DFT results

At the harmonic transition-state theory on optB88-vdW//rev-vdW-DF2 level, hydrogen loss from adsorbed CH3CH (CH3CH* → CH2CH* + H*) on the Ni/Si-terminated NiSi(010) slab with bulk axes b < a < c (remark: the same calculation in rev-vdW-DF2 missed its lab check on barriers; the barrier may be too low, as DFT didn't follow the whole path) shows a log10 of the forward rate constant in s⁻¹ (200 °C) of 0.9, a log10 of the forward rate constant in s⁻¹ (300 °C) of 2.8, a log10 of the forward rate constant in s⁻¹ (400 °C) of 4.2 and a log10 of the backward rate constant in s⁻¹ (300 °C, per site at unit coverages) of 3.9.
At the harmonic transition-state theory on RPBE//rev-vdW-DF2 level, breakdown of CCHCHCH(C)O already adsorbed on ruthenium (10-11) into CCHCHCHO* and adsorbed C shows a log10 of the forward rate constant in s⁻¹ (200 °C) of 7.0, a log10 of the forward rate constant in s⁻¹ (300 °C) of 8.1, a log10 of the forward rate constant in s⁻¹ (400 °C) of 8.8 and a log10 of the backward rate constant in s⁻¹ (300 °C, per site at unit coverages) of -1.9.
At the harmonic transition-state theory on r²SCAN+rVV10//rev-vdW-DF2 level, the dissociation of adsorbed CH3C(C)N into adsorbed CH3CC and N on Mo(321) (remark: the same calculation in rev-vdW-DF2 missed its lab check on barriers) shows a log10 of the forward rate constant in s⁻¹ (200 °C) of 3.5, a log10 of the forward rate constant in s⁻¹ (300 °C) of 5.1, a log10 of the forward rate constant in s⁻¹ (400 °C) of 6.3 and a log10 of the backward rate constant in s⁻¹ (300 °C, per site at unit coverages) of -3.8.
According to harmonic transition-state theory on RPBE//rev-vdW-DF2, the decomposition CH3NC(CH3)NCH2* → CH2NC(CH3)NCH2* + H* over Ni-terminated δ-Ni2Si(100), indexed with b < a < c has a log10 of the forward rate constant in s⁻¹ (200 °C) of -1.4, a log10 of the forward rate constant in s⁻¹ (300 °C) of 0.9, a log10 of the forward rate constant in s⁻¹ (400 °C) of 2.6, a log10 of the backward rate constant in s⁻¹ (300 °C, per site at unit coverages) of 8.5 and a log10 of the reaction probability per collision from the gas (300 °C) of -5.6.
At the harmonic transition-state theory on rev-vdW-DF2 level, CH2C(O)CHCCHCH* + O* -> CH2C(O)CHCCHC* + OH* on Rh (111) (remark: this method missed its lab check on barriers) shows a log10 of the forward rate constant in s⁻¹ (200 °C, per site at unit coverages) of -1.6, a log10 of the forward rate constant in s⁻¹ (300 °C, per site at unit coverages) of 1.0, a log10 of the forward rate constant in s⁻¹ (400 °C, per site at unit coverages) of 2.8 and a log10 of the backward rate constant in s⁻¹ (300 °C, per site at unit coverages) of 3.4.
At the harmonic transition-state theory on RPBE//rev-vdW-DF2 level, SiFCH3* → CH3* + SiF* on Ir(111) shows a log10 of the forward rate constant in s⁻¹ (200 °C) of 6.0, a log10 of the forward rate constant in s⁻¹ (300 °C) of 7.1, a log10 of the forward rate constant in s⁻¹ (400 °C) of 7.8 and a log10 of the backward rate constant in s⁻¹ (300 °C, per site at unit coverages) of 6.9.
According to harmonic transition-state theory on optB88-vdW//rev-vdW-DF2, splitting of chemisorbed CF2C(O)CC(CF3)O into adsorbed CF3C(O)CC(CF)O and a fluorine adatom on Al-terminated θ-CuAl2(001) (remark: the same calculation in rev-vdW-DF2 missed its lab check on barriers; the surface itself rearranges) has a log10 of the forward rate constant in s⁻¹ (200 °C) of 9.7, a log10 of the forward rate constant in s⁻¹ (300 °C) of 10.2, a log10 of the forward rate constant in s⁻¹ (400 °C) of 10.6 and a log10 of the backward rate constant in s⁻¹ (300 °C, per site at unit coverages) of -7.3.
At the harmonic transition-state theory on r²SCAN+rVV10//rev-vdW-DF2 level, the reaction SiH2OH* → SiHOH* + H* on Si-terminated Mo3Si(110) (remark: the same calculation in rev-vdW-DF2 missed its lab check on barriers) shows a log10 of the forward rate constant in s⁻¹ (200 °C) of 11.5, a log10 of the forward rate constant in s⁻¹ (300 °C) of 11.8 and a log10 of the forward rate constant in s⁻¹ (400 °C) of 12.0.